BaPtCd₃ [I4mm, #107] was studied in DFT-LDA, where its volume equals 24 Å³/atom. Within DD-PBE0, Ag₂InGaSe₂Te₂ [C2, #5] ((001) plane strained biaxially by +3%, remaining dimensions unchanged) is found to have a theoretical smallest direct gap of 0.748 eV. Nb₃Ti₃Ge₂Si [P-62m, #189] was studied in PET-OMat-S (machine-learned potential), where its energy of formation equals -0.6 eV/atom. Within SOGGA11, Ti₃Ir₂AuGa₂Al [Amm2, #38] is found to have an energy of formation of -0.8 eV/atom. ordered Hf₀.₂Ti₀.₈S₂ [C2/m, #12] was studied in rVV10 (remark: without LO-TO splitting), where its top optical phonon equals 351 cm-1. Hf₃C [Immm, #71] (with the lattice vectors of Ti₃C) was studied in HSEsol, where its density of states within about 0.2 eV of the Fermi level equals 0.619 states/eV per atom and its mean Fermi velocity equals 3.888 10⁵ m/s. Al₆GaSb₃As₄ [R3m, #160] was studied in r2SCAN+SOC, where its volume equals 26 Å³/atom. As measured, CoFe (Pm-3m) has a saturation moment per atom of 2.4 μB (nearly complete atomic order). Within r2SCAN+SOC, B2 CoFe [Pm-3m, #221] is found to have a net moment of 2.4 μB/atom. Sc₂HfTaO [P4/mmm, #123] was studied in DFT (r2SCAN) (remark: doubtful), where its lattice constant c equals 4.533 Å. Within rev-vdW-DF2, RhCu₂Al [P4/mmm, #123] is found to have a theoretical band gap of 0.0 eV. Zr3SiO8 [I-42m] was studied in HSE06+BSE, where its binding energy of the lowest direct exciton equals 0.736 eV, its energy of the lowest bright exciton equals 5.408 eV and its refractive index at 589 nm with excitons equals 2.195. Within PBEsol+U, AgZnPO4 [I-4] (+0.8% biaxial strain in the (001) plane) is found to have a theoretical band gap of 1.8 eV.